{"compound": "AgInMg2S4", "space_group": "Cm", "method": "Boltzmann equation in r2SCAN", "relative coherence contribution to the lattice thermal conductivity at 300 K (r2SCAN) [%]": 7.70, "max-to-min anisotropy ratio of the phonon thermal conductivity at 300 K from r²SCAN BTE calculations": 2.23, "300 K lattice thermal conductivity (LTC) in the lowest-κ direction from r2SCAN Boltzmann transport calculations [W/(m K)]": 1.15, "r2SCAN average phonon linewidth-to-frequency ratio at 300 K [%]": 3.1, "κl,avg (300 K, phonon BTE, r2SCAN) [W/(m K)]": 1.80}
{"compound": "AsGePZn", "space_group": "I212121", "method": "strained cells' levels (r2SCAN, without spin-orbit coupling)", "hole deformation potential Ξh [eV]": 1.8}
{"compound": "SrGe4O9", "space_group": "C2", "method": "DFT-r2SCAN", "ρ [g/cm³]": 4.94, "cohesive energy [eV atom⁻¹]": 5.14}
{"compound": "LaNi2Zn5", "space_group": "Immm", "method": "DFT-r2SCAN", "plasma energy ħω_p (r2SCAN) [eV]": 5.09, "r2SCAN resistivity of a square wire of width 8 nm at 300 K [μΩ-cm]": 24.8, "phonon-limited electrical resistivity at 77 K from the Ziman formula [μΩ-cm]": 3.92, "τ_Drude (300 K, r2SCAN) [fs]": 9.2, "temperature coefficient of resistivity (TCR) due to electron-phonon scattering at 300 K, calculated with r2SCAN [% per K]": 0.350, "maximum-to-minimum directional resistivity ratio from the r²SCAN functional": 1.92}